First-principles data

[r²SCAN+rVV10] discandium trisulfide (R-3m): magnetization M = 0.00 μB per atom
[r2SCAN meta-GGA] Y2Co5Cu2 (R-3m): magnetization M = 0.71 μB per atom
[r2SCAN meta-GGA] Na2Ba2Sr5Si16 (P1): magnetization M = 0.00 μB per atom
[r2SCAN meta-GGA] Y5Si2 (C2/m): magnetization M = 0.00 μB per atom
[r2SCAN meta-GGA] PrCo2As2 (I4/mmm) (remark: 4f moments left out; the magnetic order is undecided): magnetization M = 0.38 μB per atom
[r²SCAN+rVV10] MgNiFeSnSe4 (P63mc) (remark: the magnetic order is undecided): magnetization M = 0.25 μB per atom
[r2SCAN meta-GGA] GeSiO4 (I-4): magnetization M = 0.00 μB per atom
[r2SCAN meta-GGA] Ba5B29O4 (P21/c): magnetization M = 0.00 μB per atom